Simulation summary

When Ba2HgO3 [R-3m] is calculated with mTASK, the directionally averaged hole effective mass (harmonic mean) is 2.084 m_e.
We ran PBEsol+D4 on Al₂GaBAs₄ [Pmm2] and found that its directionally averaged hole effective mass (harmonic mean) is 0.189 m_e, its Hill shear modulus is 49.75 GPa, its E_Hill is 124.6 GPa, its largest normal-mode wavenumber at the simulation cell's Brillouin-zone center is 591.8 cm^-1, its polycrystalline Poisson's ratio ν (Hill average) is 0.252 and its Vickers hardness predicted by an empirical model is 7.513 GPa.
When ordered PbS₀.₇₅Se₀.₂₅ [I4/mmm] is calculated with r²SCAN, the directionally averaged hole effective mass (harmonic mean) is 0.138 m_e.
We ran PBEsol on RbHCl2 [I4/mcm] (remark: doubtful) and found that its directionally averaged hole effective mass (harmonic mean) is 1.471 m_e.
We ran TASK on Na4GaBr5 [I4/m] and found that its directionally averaged hole effective mass (harmonic mean) is 0.656 m_e.
We ran LDA on Li2BeSnSe4 [I-4] and found that its directionally averaged hole effective mass (harmonic mean) is 0.465 m_e.
We ran PBEsol on Ga4P2AsSb [I-4] and found that its directionally averaged hole effective mass (harmonic mean) is 0.143 m_e, its Hill shear modulus is 43.98 GPa, its E_Hill is 109.3 GPa, its c11 is 112.8 GPa and its c12 is 49.89 GPa.
When Rb₂AuI [R-3m] is calculated with TPSS (remark: doubtful), the directionally averaged hole effective mass (harmonic mean) is 4.366 m_e.
When Y₂Ga₂AlN₅ [R-3m] is calculated with r²SCAN, the directionally averaged hole effective mass (harmonic mean) is 0.503 m_e.
We ran PBEsol on Cs₂MgBrClI₂ [Immm] (remark: doubtful) and found that its directionally averaged hole effective mass (harmonic mean) is 0.989 m_e.
We ran N12 on K₂SiCl₆ [Fm-3m] (remark: doubtful) and found that its directionally averaged hole effective mass (harmonic mean) is 1.698 m_e.
When AcLaTl2Se4 [P2/m] is calculated with PBEsol, the directionally averaged hole effective mass (harmonic mean) is 0.302 m_e, the Hill shear modulus is 19.88 GPa, the E_Hill is 50.98 GPa, the polycrystalline Poisson's ratio ν (Hill average) is 0.283, the isotropic aggregate VP is 3.038 km/s and the vt (polycrystal) is 1.673 km/s.
We ran BEEF-vdW on MgCd3SeTeS2 [Amm2] and found that its directionally averaged hole effective mass (harmonic mean) is 0.369 m_e, its largest normal-mode wavenumber at the simulation cell's Brillouin-zone center is 325.3 cm^-1 and its MgCd₃SeTe₃–MgCd₃SeS₃ mixing energy (Amm2 endmembers as reference) is 27.31 meV/atom.
When CsKAg₂ZrS₄ [P2] is calculated with SCAN+rVV10 (remark: doubtful), the directionally averaged hole effective mass (harmonic mean) is 0.805 m_e.
When CoTaO₃ [R-3] is calculated with BLYP (remark: doubtful), the directionally averaged hole effective mass (harmonic mean) is 6.456 m_e.
When BaSrTiTe4 [P21/m] is calculated with TASK, the directionally averaged hole effective mass (harmonic mean) is 0.627 m_e.
We ran MS-B86bl on AlSiO₃ [P-31m] and found that its directionally averaged hole effective mass (harmonic mean) is 0.844 m_e.
When SrPb₃S₄ [Pm-3m] is calculated with PBEsol, the directionally averaged hole effective mass (harmonic mean) is 0.119 m_e, the Hill shear modulus is 31.44 GPa, the E_Hill is 80.01 GPa, the largest normal-mode wavenumber at the simulation cell's Brillouin-zone center is 216.8 cm^-1, the PbS–SrS mixing energy (Fm-3m endmembers as reference) is -11.52 meV/atom and the polycrystalline Poisson's ratio ν (Hill average) is 0.273.
We ran PBEsol on K₂NaI₂Br [Immm] (remark: doubtful) and found that its directionally averaged hole effective mass (harmonic mean) is 1.073 m_e.
When CaCu₂GeS₄ [I222] is calculated with PBEsol, the directionally averaged hole effective mass (harmonic mean) is 0.787 m_e, the Hill shear modulus is 15.48 GPa, the E_Hill is 43.13 GPa, the polycrystalline Poisson's ratio ν (Hill average) is 0.393 and the isotropic aggregate VP is 4.792 km/s.
We ran PBEsol on MgIn₂SeS₂Te [P1] and found that its directionally averaged hole effective mass (harmonic mean) is 0.306 m_e, its Hill shear modulus is 14.47 GPa, its E_Hill is 37.29 GPa, its polycrystalline Poisson's ratio ν (Hill average) is 0.289 and its isotropic aggregate VP is 3.317 km/s.
We ran r²SCAN on ordered NaCd₀.₅Zn₁.₅Al₀.₅Ga₀.₅Se₄ [P1] and found that its directionally averaged hole effective mass (harmonic mean) is 0.501 m_e, its Hill shear modulus is 16.58 GPa, its E_Hill is 44.65 GPa, its polycrystalline Poisson's ratio ν (Hill average) is 0.346 and its isotropic aggregate VP is 3.999 km/s.
When MgZn4S5 [R3m] is calculated with r²SCAN, the directionally averaged hole effective mass (harmonic mean) is 0.499 m_e.
We ran PBEsol on dimagnesium iron hexahydride [Fm-3m] (remark: doubtful) and found that its directionally averaged hole effective mass (harmonic mean) is 6.910 m_e.